Crystal & Symmetry & System & Method & Result \\
\hline
Ru3Si & P4/mmm & (100) surface, ending in Si (out of RuSi) over 2 Ru and, on the other side, ending in Ru (out of RuSi) over 2 Ru & r2SCAN meta-GGA & average surface energy 2.89 J/m²; mean direction-averaged surface stress (tensile positive) 3.5 N/m \\
C4H14Br4N2Pb & P-1 & (001) surface, ending in half a plane of Pb over 2 Br and, on the other side, ending in half a plane of Pb over 2 Br, 2 H, 2 H and 2 N & r2SCAN+rVV10 & average surface energy 0.35 J/m²; mean direction-averaged surface stress (tensile positive) 0.2 N/m \\
La2RhBi4 & P-4m2 & (101) surface, ending in half a plane of Bi over Bi and RhBi and, on the other side, ending in half a plane of Bi over Bi and La & r2SCAN+rVV10 & average surface energy 0.89 J/m²; mean direction-averaged surface stress (tensile positive) 0.8 N/m \\
tetragonal MnFe4SiB2 (101) surface & I4/mcm, tetragonal & Fe-terminated, with Si beneath and, on the other side, B-terminated, with Fe beneath & r2SCAN meta-GGA & average surface energy 2.55 J/m²; mean direction-averaged surface stress (tensile positive) 2.1 N/m \\
tetragonal Zr3SnO8 (112) surface & I-42m, tetragonal & terminated by 2 O, with O beneath and, on the other side, O-terminated, with O and 2 O beneath & r2SCAN meta-GGA & average surface energy 1.30 J/m²; occupied surface-state energy relative to the VBM 0.52 eV; depth of empty surface states below the conduction band minimum 1.05 eV; mean direction-averaged surface stress (tensile positive) 5.3 N/m \\
tetragonal MgZrNi2Bi2 (101) surface & I-42d, tetragonal & Ni-terminated, with MgBi beneath and, on the other side, MgBi-terminated, with Ni beneath & r2SCAN meta-GGA & average surface energy 1.26 J/m²; mean direction-averaged surface stress (tensile positive) 1.0 N/m \\
tetragonal YPd2Ge2 (101) surface & I4/mmm, tetragonal & Y-terminated, with Pd beneath and, on the other side, Pd-terminated, with Ge beneath & r2SCAN meta-GGA & average surface energy 1.34 J/m²; mean direction-averaged surface stress (tensile positive) 0.9 N/m \\
monoclinic MgTi11O20 (010) surface & Cm, monoclinic & Ti2O2-terminated, with 2 O beneath and, on the other side, terminated by 2 O, with Ti2O2, Ti2O2, 2 O and MgTiO2 beneath & r2SCAN+U & average surface energy 1.15 J/m²; mean direction-averaged surface stress (tensile positive) 0.4 N/m \\